Calculated properties

Compound & System & Theory & Remark & Result \\
\hline
subsurface interstitial F under the Si/Ti-terminated Ti5Si3(0001) surface & the most weakly bound atom of an adsorbed layer of 4.2 F atoms/nm² (2 per cell), with the others left on the surface, most stable site 2.15 to 4.3 Å deep & rev-vdW-DF2 & - & h_F above the clean-surface top atomic plane -3.82 Å; minimum F–Ti interatomic distance 2.25 Å; distance between F and its nearest F neighbour in the adsorbed layer 4.79 Å; Bader charge on F -0.87 e \\
saddle point for F migration into the Si-terminated (021) surface of ZrSi$_2$ & axes c < a < b, the most weakly bound atom of an adsorbed layer of 9.8 F atoms/nm² (6 per cell), with the others left on the surface, between its most stable site on the surface and that up to 2.58 Å deep & rev-vdW-DF2 & a whole plane shifted sideways, so it may depend on the slab's size; the saddle leads to a state with another adatom moved & h_F above the clean-surface top atomic plane -0.67 Å; minimum F–Si interatomic distance 1.76 Å; minimum F–Zr interatomic distance 2.13 Å; distance between F and its nearest F neighbour in the adsorbed layer 3.30 Å; Bader charge on F -0.92 e \\
atomic F on the Sc-terminated ScSi(010) surface & axes c < a < b, the most weakly bound atom of an adsorbed layer of 10.3 F atoms/nm² (6 per cell), with the others left on the surface, most stable site & rev-vdW-DF2 & - & h_F above the clean-surface top atomic plane 1.80 Å; minimum F–Sc interatomic distance 2.11 Å; distance between F and its nearest F neighbour in the adsorbed layer 2.78 Å; Bader charge on F -0.77 e \\
saddle point for F migration into the Ni/Si-terminated (111) surface of NiSi & axes b < a < c, the most weakly bound atom of an adsorbed layer of 10.4 F atoms/nm² (8 per cell), with the others left on the surface, between its most stable site up to 2.15 Å deep and that 2.15 to 4.3 Å deep & rev-vdW-DF2 & the saddle leads to a state with a displaced host atom & h_F above the clean-surface top atomic plane -2.20 Å; distance between F and its nearest F neighbour in the adsorbed layer 4.11 Å; Bader charge on F -0.90 e \\